Simulation summary

Formula & Symmetry & Case & Theory & Remark & Result \\
\hline
As$_{2}$Bi$_{4}$Se$_{3}$ & P$\bar{3}$m1 & [1$\bar{1}$00] axis strained uniaxially by -1% & SevenNet-l3i5+D3(BJ) (machine-learned potential) & - & total energy per atom referenced to zero strain 0.383 meV/atom; uniaxial stress σ (positive in tension) -0.450 GPa \\
As$_{5}$Ga$_{2}$In$_{3}$ & R3m & under biaxial strain of -1.5% in the (0001) plane & DFT (LDA) & - & total energy per atom referenced to zero strain 4.779 meV/atom; average of the two in-plane principal stresses (tension taken as positive) -2.057 GPa \\
Sr$_{3}$V$_{2}$O$_{8}$ (strontium orthovanadate) & R$\bar{3}$m & under biaxial strain of +1.5% in the (10$\bar{1}$0) plane & DFT-PBEsol & - & total energy per atom referenced to zero strain 3.206 meV/atom; average of the two in-plane principal stresses (tension taken as positive) 2.397 GPa \\
BiSb3STe5 & Pm & -1.2% uniaxial strain along [001] & rVV10 & - & total energy per atom referenced to zero strain 0.446 meV/atom; uniaxial stress σ (positive in tension) -0.365 GPa \\
wurtzite AlSb & P63mc & -1.5% biaxial strain in the (0001) plane & PET-MAD-S 1.6 (machine-learned potential) & - & total energy per atom referenced to zero strain 4.942 meV/atom; average of the two in-plane principal stresses (tension taken as positive) -1.812 GPa \\
Hg$_{2}$SeTe & P3m1 & +2.25% strain along the [1$\bar{1}$00] axis, no transverse cell relaxation & Stillinger-Weber (force field) & - & total energy per atom referenced to zero strain 3.310 meV/atom; uniaxial stress σ (positive in tension) 1.512 GPa \\
3R-molybdenum(IV) selenide & - & [11$\bar{2}$0] axis strained uniaxially by +0.75% & r2SCAN+D3(BJ) & - & total energy per atom referenced to zero strain 0.547 meV/atom; uniaxial stress σ (positive in tension) 1.240 GPa \\
gupeiite (triiron silicide) & - & -2.4% strain along the [001] axis, no transverse cell relaxation & DFT-PBEsol & doubtful & total energy per atom referenced to zero strain 6.485 meV/atom \\
Ca$_{3}$S$_{4}$Sr & P4/mmm & [110] axis strained uniaxially by -0.75% & DFT-PBEsol & - & total energy per atom referenced to zero strain 0.542 meV/atom; uniaxial stress σ (positive in tension) -0.999 GPa \\
TaTe$_{4}$ (tantalum tetratelluride) & P4/mcc & +3.38% shear deformation between [110] and [001] & optB88-vdW & - & total energy per atom referenced to zero strain 1.274 meV/atom; σ$_{shear}$ 0.409 GPa \\
Al$_{2}$GaP$_{3}$ & Imm2 & +3% (001) biaxial strain, out-of-plane dimension fixed & DFT-PBEsol & - & total energy per atom referenced to zero strain 20.73 meV/atom; average of the two in-plane principal stresses (tension taken as positive) 5.131 GPa \\
InGaZnO$_{4}$ (indium gallium zinc oxide) & R3m & under biaxial strain of -2% in the (0001) plane & PET-OMat-S (machine-learned potential) & - & total energy per atom referenced to zero strain 8.021 meV/atom; average of the two in-plane principal stresses (tension taken as positive) -5.439 GPa \\
PbSn$_{2}$Ta$_{9}$ & C2/m & under biaxial strain of -1.2% in the (100) plane & PET-OMAD-S (machine-learned potential) & - & total energy per atom referenced to zero strain 3.487 meV/atom; average of the two in-plane principal stresses (tension taken as positive) -2.088 GPa \\
WO3 & P21/c & +2.4% shear strain between [001] and [010] & DFT-r2SCAN & - & total energy per atom referenced to zero strain 1.273 meV/atom; σ$_{shear}$ 1.226 GPa \\
Ge$_{3}$Si$_{7}$ & Imm2 & +1% strain along the [010] axis, no transverse cell relaxation & SevenNet-l3i5 (machine-learned potential) & - & total energy per atom referenced to zero strain 0.948 meV/atom; uniaxial stress σ (positive in tension) 1.417 GPa \\
CoGeMnZr & F$\bar{4}$3m & under biaxial strain of -3% in the (001) plane & r2SCAN+rVV10 & - & total energy per atom referenced to zero strain 30.47 meV/atom; average of the two in-plane principal stresses (tension taken as positive) -12.46 GPa \\